Simulation summary

Crystal, Space group, Case, Theory, Remark, Result
HfO2, Pca21, "N on O's site, on the O site with 4 Hf neighbours at a mean 2.18 Å, net spin 0 μB at charge +5 and 1 μB at charge +4, in a metastable form at charge +5", HISS, it has rearranged away from the named sites; one charge is never the lowest (negative U); an unsure charge correction; a lower structure may be missing; such values missed their lab check, "vertical luminescence energy for conduction-band electron capture, initial defect charge +5 4.85 eV; vertical photoionisation energy for hole release from charge state +5 2.12 eV"
hexagonal gallium(III) nitride, -, "vacancy-Cd pair (V_Ga–Cd_Ga), net spin 2 μB at charge 0 and 3 μB at charge -1, in a metastable form at charge 0", DFT (r2SCAN), the same atoms are lower as another defect; may be a broken-symmetry spin state; the spin is unsure; such energies were too low in their lab check, "vertical luminescence energy for conduction-band electron capture, initial defect charge 0 1.61 eV; vertical optical transition energy for electron ionization at q = -1 2.22 eV; Eem for hole capture at q = -1 (vertical, if radiative) 0.14 eV; vertical photoionisation energy for hole release from charge state 0 0.76 eV"
hexagonal La2O3, P-3m1, "C on O's site, net spin 0 μB at charge +6 and 1 μB at charge +5, in a metastable form at charge +6", DFT (r2SCAN), one charge is never the lowest (negative U); an unsure charge correction; such energies were too low in their lab check, "vertical luminescence energy for conduction-band electron capture, initial defect charge +6 0.79 eV"
HfZrO4, Pc, "vacancy of O next to a vacancy of O, on the O site with 2 Hf + 1 Zr neighbours at a mean 2.11 Å and the O site with 2 Hf + 2 Zr neighbours at a mean 2.19 Å, net spin 0 μB at charge +2 and 1 μB at charge +1", DD-r2SCAN, a lower electronic state was found; such values missed their lab check, "vertical luminescence energy for conduction-band electron capture, initial defect charge +2 0.91 eV; vertical optical transition energy for electron ionization at q = +1 3.37 eV"
bixbyite indium sesquioxide, -, "Co-for-In substitution (Co_In), on the In site with 6 O neighbours at a mean 2.18 Å, net spin 1 μB at charge +1 and 2 μB at charge 0, in a metastable form at charge 0", HISS, a lower electronic state was found; such values missed their lab check, "vertical luminescence energy for conduction-band electron capture, initial defect charge +1 1.14 eV; vertical optical transition energy for electron ionization at q = 0 3.28 eV"
α-Al2O3, R-3c, "Zn on Al's site next to interstitial H, net spin 2 μB at charge +2 and 1 μB at charge +1", HISS, it has rearranged away from the named sites; such values missed their lab check, "vertical luminescence energy for conduction-band electron capture, initial defect charge +2 6.86 eV; vertical photoionisation energy for hole release from charge state +2 2.58 eV"
beta-carborundum, -, "Cl-for-C substitution (Cl_C), net spin 1 μB at charge +2 and 0 μB at charge +1", hybrid DFT (HSE06), such energies were too low in their lab check, "vertical luminescence energy for conduction-band electron capture, initial defect charge +2 0.34 eV; vertical optical transition energy for electron ionization at q = +1 0.59 eV; Eem for hole capture at q = +1 (vertical, if radiative) 1.64 eV; vertical photoionisation energy for hole release from charge state +2 1.88 eV"
tetragonal strontium titanium oxide, I4/mcm, "Os-for-Ti substitution (Os_Ti), net spin 1 μB at charge +3 and 2 μB at charge +2", DD-r2SCAN, depends on the cell's size; may include a distortion of the host itself; such values missed their lab check, "vertical luminescence energy for conduction-band electron capture, initial defect charge +3 1.75 eV; vertical optical transition energy for electron ionization at q = +2 3.41 eV; Eem for hole capture at q = +2 (vertical, if radiative) 0.34 eV; vertical photoionisation energy for hole release from charge state +3 2.00 eV"
monoclinic zirconium oxide, -, "N interstitial defect (N_i), net spin 1 μB at charge +4 and 0 μB at charge +3, in a metastable form at charge +4", HISS, one charge is never the lowest (negative U); such values missed their lab check, "vertical luminescence energy for conduction-band electron capture, initial defect charge +4 4.18 eV"
β-trisilicon tetranitride, -, "C-C pair (C_Si–C_Si), net spin 0 μB at charge -2 and 1 μB at charge -3, in a metastable form at charge -2", hybrid DFT (HSE06), it has rearranged away from the named sites; one charge is never the lowest (negative U); such energies were too low in their lab check, "vertical luminescence energy for conduction-band electron capture, initial defect charge -2 0.19 eV; vertical optical transition energy for electron ionization at q = -3 3.89 eV; Eem for hole capture at q = -3 (vertical, if radiative) 1.88 eV; vertical photoionisation energy for hole release from charge state -2 5.58 eV"